Computed values

| crystal | symmetry | theory | max abs(m) in Ni atomic spheres [μ_B] | max abs(m) in Au atomic spheres [μ_B] | max abs(m) in O atomic spheres [μ_B] |
|---|---|---|---|---|---|
| AgNi<sub>2</sub>AuO<sub>4</sub> | P-6m2 | HSE06 hybrid DFT | 1.32 | 0.20 | 0.12 |